DFT results

Compound	Symmetry	Method	Density [g/cm³]	Energy above competing phases [meV/atom]	Cohesive energy [eV/atom]	experimental value
CaEu<sub>2</sub>O<sub>6</sub>W	C2/m	DFT (r2SCAN)	7.58	18	6.18	-
thallium(I) selenide (Tl<sub>2</sub>Se)	P31m	r2SCAN+rVV10	8.76	-56	2.89	Tl2Se (phase not stated): density = 9.05 g/cm³ (298 K), cohesive energy = 2.37 eV per atom (heats of formation)
Na2W2O7	C2/m	DFT-PBE	4.66	29	5.87	-
O<sub>3</sub>SbTl	P-31c	r2SCAN+rVV10	7.21	-82	4.17	-